Calculated properties

DFT (r2SCAN) predicts that alpha-PtTi (uniaxial [010] strain of +1.5%) has a longest Pt–X distance (X = first-shell neighbor) of 2.930 angstrom and an average strain perpendicular to the loading direction of -0.356 %.